When rock-salt SnTe (Fm-3m, No. 225) is calculated with AM05, the formation energy is -0.3 eV/atom. Experiment gives it a formation enthalpy of -60.7 kJ/mol (298 K).
We ran r²SCAN on hexagonal PdLi2 (P6/mmm, No. 191) and found that its formation energy is -0.3 eV/atom.
We ran LDA on monoclinic Al3GaIn2P6 (Cm, No. 8) and found that its formation energy is -0.4 eV/atom.
We ran WC on InGaAl2N4 (P-42m) and found that its formation energy is -0.8 eV/atom.
We ran MACE-MPA-0 (machine-learned potential) on cubic Pb2NaO6I (Fm-3m, No. 225) and found that its formation energy is -1.1 eV/atom.
When rhombohedral ordered Cs0.5Rb0.5H (R-3m, No. 166) is calculated with r2SCAN+D3(BJ), the formation energy is -0.3 eV/atom.
We ran GGA-PBE on orthorhombic NiRb2P2 (Cmcm, No. 63) and found that its formation energy is -0.5 eV/atom.
When Y2GeSiO7 (Pm) is calculated with GGA-PBE, the formation energy is -2.9 eV/atom.